DFT results

## CsCdAmTe3 [Cmcm]
r²SCAN+rVV10 results
field gradient Vzz (Cs): 2.55 ×10²¹ V/m²
field gradient's asymmetry (Cs): 0.16
quadrupole coupling size (Cs): 0.211 MHz
highest NQR line (Cs): 0.045 MHz
field gradient Vzz (Cd): -4.77 ×10²¹ V/m²
field gradient's asymmetry (Cd): 0.23

## Mg₅Pd₂Sn₂ [Cmce]
DFT (r2SCAN) results
field gradient Vzz (Pd): 5.45 ×10²¹ V/m²
field gradient's asymmetry (Pd): 0.20
quadrupole coupling size (Pd): 87.0 MHz
highest NQR line (Pd): 25.9 MHz
field gradient Vzz (Sn): -15.1 ×10²¹ V/m²
field gradient's asymmetry (Sn): 0.31

## TlCu₂Br₂Cl [Cmcm]
r²SCAN+rVV10 results
field gradient Vzz (Br): 18.2 ×10²¹ V/m²
field gradient's asymmetry (Br): 0.81
quadrupole coupling size (Br): 136 MHz
highest NQR line (Br): 74.8 MHz
field gradient Vzz (Cl): 3.50 ×10²¹ V/m²
field gradient's asymmetry (Cl): 0.12

## SrCd(SO₄)₂ [P3̄]
DFT (r2SCAN) results
field gradient Vzz (S): -0.93 ×10²¹ V/m²
field gradient's asymmetry (S): 0.00
quadrupole coupling size (S): 1.56 MHz
highest NQR line (S): 0.781 MHz